Calculations on the (Sc_Hf–Sn_Hf) defect complex in baddeleyite-type HfO2 (charge 0, spin 1/2, about C1 symmetry, nucleus: Sc with 7 O at 2.05 to 2.34 Å, part of the defect, 2.19 Å from the atom with the most spin) with HSE (remark: transition-metal guests' couplings missed their lab check) yield a scandium-45 isotropic hyperfine constant of -12.2 MHz and a (A∥ − a_iso)/2 for the ⁴⁵Sc nucleus of -0.30 MHz.